Calculated properties

- Mo (P63/mmc): optB88-vdW (remark: doubtful: it includes the strain energy of another functional's geometry) energy relative to the bcc structure 432.1 meV/atom
- α-Zr (P63/mmc): MEAM (force field) energy relative to the bcc structure -18.93 meV/atom